WSSe (Cm), sheet, 2 layers; DFT (LDA) (remark: doubtful); E_vac − E_VBM 5.4 eV